Simulation summary

Formula  Space group  Theory  Intrinsic resistivity at 300 K [uOhm cm]
Ag$_{2}$LaSrAs$_{2}$  P-3m1, No. 164  r2SCAN  90.4